bixbyite In₂O₃ (Ia-3), indium vacancy (VIn), charge -2, spin 1/2, on the In site with 6 O at a mean 2.19 Å, about C1 symmetry, nucleus: In with 6 O at 2.09 to 2.28 Å, 4.91 Å from the atom with the most spin by PBEsol on HSE06 geometries (remark: this charge is never the stable one; the isotropic part lacks core polarization) → A_iso(¹¹⁵In) -45.7 MHz, axial hyperfine parameter b for indium-115 (with A∥ = a + 2b) 1.18 MHz
Al/Rh-terminated RhAl(110) with adsorbed AlH(CH₃)Cl by detailed balance with unit sticking on optB88-vdW//rev-vdW-DF2 (remark: the same calculation in rev-vdW-DF2 missed its lab check on binding energies) → desorption rate constant at 200 °C, log10(k/s⁻¹) -9.4, desorption rate constant at 300 °C, log10(k/s⁻¹) -4.8, desorption rate constant at 400 °C, log10(k/s⁻¹) -1.6
tetragonal P42/nmc HfO₂ with Sn substituting 12.5% of the cations, stress-free, one quasi-random Hf28Sn4O64 cell by r2SCAN (remark: not checked against measurements; the tetragonal cell is distorted, and is tetragonal only on average) → ε∞ (mean) 4.65
gaseous ScOBr, name: bromooxoscandium by ωB97X-D3(BJ) → Sc–O distance 1.656 Å, Sc–Br distance 2.515 Å, θ_Br-Sc-O 131 deg
low-density a-InGaZnO₄ (ρ = 5.24 g/cm³), In atom (neighbours O at 1.98, 2.05, 2.11 and 2.20 Å; nearest metal Zn at 3.26 Å; 2.74 Å from the defect) at interstitial H (charge 0; as H on metal; nearest metals Zn at 1.8 Å, In at 2.7 Å, In at 3.0 Å, Zn at 3.4 Å and Zn at 3.5 Å) by LAK on r2SCAN geometries (remark: a learned potential made the glass; the isotropic part lacks core polarization; this form is never the stable one in HSE06) → ¹¹⁵In isotropic hyperfine coupling constant -68.6 MHz, principal ¹¹⁵In hyperfine coupling constant of least magnitude -67.2 MHz, principal hyperfine parameter Aii of ¹¹⁵In (second largest in magnitude) -68.1 MHz, ¹¹⁵In HFCC (largest-magnitude principal component) -70.3 MHz
Cl at the Σ7 (21-30)[0001] symmetric tilt grain boundary in hcp Ru, substituting for Ru, 3.28 solute atoms per nm² by r2SCAN + Landauer transport (remark: this method missed its lab check on pure metals' clean boundaries; the solute changed the boundary's structure) → segregation-induced change in GB specific resistance 0.416 fΩ m², area-specific resistance 0.992 fΩ m², mean electron reflectivity 59.2 %, Landauer conductance divided by cross-sectional area 0.5970 ×10¹⁵ S/m²
MnP-type NiSi (Pnma), (010) top surface, current along [100], single crystal with fully diffuse surfaces by r2SCAN + a Boltzmann size-effect model (remark: not checked against measurements; its bulk resistivity comes from a calculation that missed its lab check) → ρ(295 K) of a square wire, w = h = 5 nm 20.7 μΩ·cm, ρ(295 K) of a square wire, w = h = 10 nm 15.2 μΩ·cm, ρ(295 K) of a square wire, w = h = 20 nm 12.1 μΩ·cm
amorphous In-Ga-Zn-O (In:Ga:Zn = 3:1:2), Zn atom (bonded to 4 O at 1.88 to 2.05 Å), defect-free, quenched sample 2 by r2SCAN with semicore states (remark: such values missed their lab check; a learned potential made the glass) → ⁶⁷Zn quadrupole coupling C_Q (eQV_zz/h) -22.4 MHz
pristine Cu(111), Sn atom (in ClSn; bonded to Cl, and to 3 Cu of the surface) of reacted SnCl4 (split into Cl2Sn (on Cu) and 2 × Cl (on Cu)), coverage 1.14 per nm² by r2SCAN ΔSCF on r2SCAN+rVV10 geometries (remark: its lab check passed, but had no case like this; its calibration, in a metal, may not carry over; other products may be lower) → binding energy of the Sn 3d5/2 photoemission line (zero at the Fermi level, calibrated using one measured line) 485.66 eV
aqueous-phase peracetic acid oxidation of the Si-Ge bond in a Si(GeH₃)₂(OH)-GeH₃ cluster representing SiGe, 3 further explicit waters, etchant at 1 mol/L, an alternative to the lowest path found, one-step oxidation by PBE0-D3(BJ)/SMD//B3LYP-D4 (remark: this method missed its lab check; ωB97M-V's barriers for Ge and SiGe are far above those from measured etch rates) → Gibbs free energy of activation ΔG‡ at 25 °C for the greatest climb from the reactants or any previously reached minimum 88.8 kJ/mol
bare monoclinic HfO2(-111), F atom (in C4F5; bonded to C; F-C 1.30 Å; one of 2 alike) of reacted hexafluorobutadiene (split into C4F5 (on Hf and O) and F (on Hf)), coverage 0.76 per nm² by r2SCAN+rVV10 (remark: other products may be lower) → height relative to the topmost heavy atom of the surface before adsorption 3.9 Å
gas-phase reaction Cu(hfac) → Cu + hfac, hfac: hexafluoroacetylacetonato by ωB97M(2)//PBE0-D3(BJ) (remark: not checked against measurements) → bond dissociation enthalpy at 298 K 381.5 kJ/mol